{"compound": "HfZr3Se2S6", "space_group": "C2", "method": "revTPSS", "remark": "doubtful: it includes the strain energy of another functional's geometry", "HfZr3S8–HfZr3Se8 mixing energy (C222 endmembers as reference) [meV atom⁻¹]": 11.90}